| crystal | space group | case | method | remark | substitution energy [eV] |
|---|---|---|---|---|---|
| BaMg2AgGe | I4mm | Sn substituting for Ge, 1 in 5 | DFT (LDA) | doubtful: it includes the strain energy of another functional's geometry | 0.1 |
| tetragonal RhMo2Ti2 | I4/mmm, no. 139 | Mn_Mo defect, 1 out of 10 | MACE-MPA-0 (machine-learned potential) | - | 0.2 |
| tetragonal ZnIrMg6 | I4/mmm, no. 139 | Cd_Zn defect, 1 out of 9 | optB88-vdW | doubtful: it includes the strain energy of another functional's geometry | 0.1 |
| Sn4HfSSe9 | - | As_Se defect (site 2 of 9) in a sheet, 1 out of 18 | DFT-PBEsol | - | 2.0 |
| tetragonal Nb4N5 | I4/m, no. 87 | In_Nb defect, 1 out of 16 | PET-OMAD-S (machine-learned potential) | - | 4.5 |
| hexagonal BiSnRb | P63mc, no. 186 | Pb_Sn defect, 1 out of 8 | DFT-HSE06 | doubtful: it includes the strain energy of another functional's geometry | 0.0 |
| monoclinic Ga2In2P3As | Pm, no. 6 | Pb_In defect (site 1 of 4), 1 out of 8 | DFT-HSE06 | doubtful: it includes the strain energy of another functional's geometry | 1.9 |
| tetragonal GaIr5Mg2B2 | P4/mbm, no. 127 | Au_Ir defect (4-fold site), 1 out of 20 | DFT-HSE06 | doubtful: it includes the strain energy of another functional's geometry | 1.9 |
| cubic RuScBa2O6 | Fm-3m, no. 225 | Eu_Ba defect, 1 out of 6 | MACE-MPA-0 (machine-learned potential) | not the ground state | -0.1 |
| tetragonal Ir3Fe | P4/mmm, no. 123 | Sb_Ir defect (site 2 of 2), 1 out of 24 | MACE-MPA-0 (machine-learned potential) | - | 0.9 |
| Pd2AsTe | P21/c | Sb substituting for As, 1 in 8 | DFT-HSE06 | doubtful: it includes the strain energy of another functional's geometry | -0.2 |
| ScNbAs | P4/nmm | Ti substituting for Sc, 1 in 8 | DFT-PBEsol | - | 0.7 |
| CoSn2 | I4/mcm | Nb substituting for Sn, 1 in 16 | DFT-r2SCAN | - | 0.0 |
| TaRe3S4Te4 | R3m | Sb substituting for Ta, 1 in 4 | MS-PBEl | doubtful: it includes the strain energy of another functional's geometry | 2.7 |
| hexagonal Zr5Ge4 | P63/mcm, no. 193 | Sc_Zr defect (8-fold site), 1 out of 20 | PET-MAD-S 1.6 (machine-learned potential) | - | 0.1 |
| hexagonal Al3Cu2La | P6/mmm, no. 191 | Pd_Cu defect, 1 out of 18 | DFT-PBEsol | - | -1.3 |